Calculated properties

crystal  space group  functional  result
Ca3Ni6IrB2  R-3m  DFT-r2SCAN  shortest Ni–B bond length 1.99 angstrom; shortest Ni–Ir bond length 2.65 angstrom; shortest Ca–Ni bond length 2.89 angstrom; shortest Ca–Ir bond length 2.98 angstrom
HfNiPtGa  F$\bar{4}$3m, no. 216  DFT-r2SCAN  shortest Hf–Ni bond length 2.70 angstrom; shortest Hf–Pt bond length 2.70 angstrom; shortest Ni–Ga bond length 2.70 angstrom
Y3Rh4Ge4  Immm  DFT-r2SCAN  shortest Rh–Ge bond length 2.52 angstrom; shortest Y–Ge bond length 2.93 angstrom
Zn$_{14}$GaAl  P4/mmm, no. 123  DFT-r2SCAN  Zn–Zn nearest-neighbor distance 2.72 angstrom; shortest Zn–Al bond length 2.75 angstrom; shortest Zn–Ga bond length 2.75 angstrom
Fr2ScInF6  Fm-3m  DFT-r2SCAN  shortest Sc–F bond length 2.03 angstrom; shortest In–F bond length 2.67 angstrom; shortest Fr–F bond length 3.34 angstrom
caesium carbonate (Cs$_{2}$CO$_{3}$)  Pnma, no. 62  DFT-r2SCAN  shortest C–O bond length 1.29 angstrom; shortest Cs–O bond length 3.02 angstrom
Y$_{2}$RuSnC  P4/mmm, no. 123  DFT-r2SCAN  shortest Ru–C bond length 1.99 angstrom; shortest Y–C bond length 2.49 angstrom; shortest Y–Sn bond length 3.19 angstrom
CrPd15Zn4  P4/mmm  DFT-r2SCAN  shortest Pd–Zn bond length 2.73 angstrom; shortest Cr–Pd bond length 2.74 angstrom; Pd–Pd nearest-neighbor distance 2.74 angstrom
CsLiPuBr$_{6}$  P$\bar{3}$1c, no. 163  r2SCAN+U  shortest Pu–Br bond length 2.77 angstrom; shortest Li–Br bond length 2.78 angstrom; shortest Cs–Br bond length 3.64 angstrom
TlMn$_{2}$S$_{4}$  P2/m, no. 10  DFT-r2SCAN  shortest Mn–S bond length 2.37 angstrom; shortest Tl–S bond length 3.17 angstrom
Ca$_{6}$IrTe$_{2}$  P$\bar{6}$2m, no. 189  r2SCAN+rVV10  shortest Ca–Ir bond length 2.96 angstrom; shortest Ca–Te bond length 3.23 angstrom
ThRhH$_{6}$  R$\bar{3}$m, no. 166  DFT-r2SCAN  shortest Rh–H bond length 1.67 angstrom; shortest Th–H bond length 2.48 angstrom
TiNi4Pd  F-43m  DFT-r2SCAN  Ni–Ni nearest-neighbor distance 2.33 angstrom; shortest Ni–Pd bond length 2.74 angstrom; shortest Ti–Ni bond length 2.74 angstrom
Bi$_{12}$CoO$_{20}$  I23, no. 197  r2SCAN+U  shortest Co–O bond length 1.80 angstrom; shortest Bi–O bond length 2.08 angstrom
ZrTiAsP  P63mc  DFT-r2SCAN  shortest Ti–P bond length 2.46 angstrom; shortest Zr–P bond length 2.59 angstrom; shortest Ti–As bond length 2.66 angstrom
Ca$_{2}$CeZrAs$_{4}$  P2/m, no. 10  DFT-r2SCAN  shortest Zr–As bond length 2.77 angstrom; shortest Ce–As bond length 2.88 angstrom; shortest Ca–As bond length 2.95 angstrom